DFT results

## nickel (Ni) [Fm-3m], neutral interstitial Ni, 27-site supercell
DFT (r2SCAN) results
average DOS within approximately ±0.4 eV of the Fermi level: 1.185 states/eV per atom
spin polarization near the Fermi level: -73.92 %
total spin magnetic moment of the cell: 19.83 μ_B
largest single-site spin moment (m_max): 0.737 μ_B

## ordered Sn0.4Si0.2Ge0.4 [Cm], P substitutional on Ge (next to 1 Ge, 1 Si and 2 Sn), dopant: P, 12.5%
HISS results
average DOS within approximately ±0.4 eV of the Fermi level: 0.220 states/eV per atom

## ordered Hf0.25Ti0.75MoC2 [P2/m], neutral C vacancy (site 3 of 3), 32-site supercell
r2SCAN+SOC results
average DOS within approximately ±0.4 eV of the Fermi level: 0.326 states/eV per atom

## Rh3Ca2As [R-3m], Ag substitutional on Rh, substitution level 1/12
r2SCAN+SOC results
average DOS within approximately ±0.4 eV of the Fermi level: 0.470 states/eV per atom